DFT results

According to optB88-vdW, Li$_{2}$PbSe$_{3}$Sn (Cm) has a directionally averaged hole effective mass (harmonic mean) of 0.544 m_e and a Γ-point frequency of the computational cell's topmost phonon branch of 372.4 1/cm.